1. Pd5CuCd3 (space group I4mm), spin-orbit: if heavy: DFT (r2SCAN) phonon-limited resistivity at 300 K along the best direction in r2SCAN, with any correction for spin-orbit coupling 3.46 μΩ cm, ratio of the highest to the lowest resistivity by direction in r2SCAN, with any correction for spin-orbit coupling 1.07, phonon-limited resistivity at 77 K by Ziman's formula in r2SCAN, with any correction for spin-orbit coupling 0.67 μΩ cm, rise of the phonon-limited resistivity with temperature at 300 K in r2SCAN, with any correction for spin-orbit coupling 0.350 % per K, Drude lifetime of the electrons at 300 K 37.2 fs, plasma energy in r2SCAN 6.11 eV
2. Y5SiS4 (space group I4/m), spin-orbit: if heavy: DFT (r2SCAN) phonon-limited resistivity at 300 K along the best direction in r2SCAN, with any correction for spin-orbit coupling 18.02 μΩ cm, ratio of the highest to the lowest resistivity by direction in r2SCAN, with any correction for spin-orbit coupling 1.18, phonon-limited resistivity at 77 K by Ziman's formula 2.81 μΩ cm, rise of the phonon-limited resistivity with temperature at 300 K in r2SCAN, with any correction for spin-orbit coupling 0.371 % per K, Drude lifetime of the electrons at 300 K in r2SCAN, with any correction for spin-orbit coupling 9.9 fs, plasma energy in r2SCAN, with any correction for spin-orbit coupling 4.96 eV